First-principles data

- tetragonal Sc₂Ni₃RhSi₄ (space group P4̄m2): r²SCAN ΔHf -0.88 eV per atom
- La6CoCl10 (space group P-1): r²SCAN+rVV10 electron effective mass m* 16.00 m0
- monoclinic La₄Te₂SeS (space group P2/m): r²SCAN+rVV10 DOS at the Fermi level (SOC included) 0.35 per eV per atom
- tetragonal TiV₂AuN (space group P4/mmm): r²SCAN optical dielectric constant (real part, 633 nm) 7.1, imaginary relative permittivity (2nk) at 633 nm 25
- tetragonal Sr₅SnSi₂ (space group I4/mcm): r²SCAN reflectivity at 450 nm 50 %, reflectivity at 550 nm 44 %, reflectivity at 633 nm 44 %, reflectivity at 650 nm 42 %
- tetragonal YRuBN (space group P4/nmm): r²SCAN Y 4d PDOS per atom integrated over occupied states 1.6, band center ε_4d − EF of occupied Y states -3.83 eV, Ru 4d PDOS per atom integrated over occupied states 7.2, band center ε_4d − EF of occupied Ru states -3.00 eV, B 2p PDOS per atom integrated over occupied states 2.1, band center ε_2p − EF of occupied B states -4.52 eV
- monoclinic PuH₂Br₆ (space group C2/c): r²SCAN+rVV10 b-axis hole effective mass 7.1 m0, m* of holes at 6° from the a-axis 7.7 m0, hole mass 6° off the ab-plane normal 17 m0
- Y2Ni2Si (space group C2/c): r²SCAN density of states at the Fermi level 0.61 per eV per atom
- orthorhombic RbNaTiS₃ (space group Cmcm): HSE theoretical direct band gap 2.37 eV, theoretical Eg^SOC 2.27 eV
- C21H14F2OS (space group P21): r²SCAN+rVV10 E_above_hull 215 meV per atom, cohesion energy 5.32 eV per atom, mass density 1.52 g/cm3
- orthorhombic MoFe₂P₁₂ (space group Pbcn): r²SCAN electron effective mass m* 0.66 m0
- tetragonal WMnRh₂ (space group P4/mmm): r²SCAN unscreened free-electron (Drude) plasma energy 5.21 eV, smallest eigenvalue of the unscreened plasma frequency tensor 4.85 eV, lowest volume plasmon energy Ep 10.09 eV, solar absorptance of an opaque sample 37 %, daylight transmission at 10 nm thickness 10 %, spectral extent of optical hyperbolicity 0.00 eV
- monoclinic Ni₅Cu₂Zn₂ (space group C2/m): r²SCAN (remark: metallic, and in good metals electrons carry most of the heat) bulk/shear modulus ratio 2.62, longitudinal elastic wave velocity (vl) 5.46 km/s, transverse acoustic velocity 2.75 km/s, average speed of sound 3.08 km/s, Debye temperature 411 K, minimum lattice thermal conductivity 1.2 W m-1 K-1
- Cu(IO3)2·2H2O (space group P21/c): r²SCAN+rVV10 O 2p PDOS per atom integrated over occupied states 5.0, normalized first moment of the occupied O 2p projected density of states about the VBM -3.44 eV
- Sr2CaPt7Si2 (space group R-3m): r²SCAN average volume per atom 18.7 Å3/atom
- tetragonal Rb₂CrCl₅ (space group P4/mmm): r²SCAN+U+rVV10 mean net atomic charge of Rb from Bader analysis 0.88 e, mean net atomic charge of Cr from Bader analysis 1.67 e, mean net atomic charge of Cl from Bader analysis -0.69 e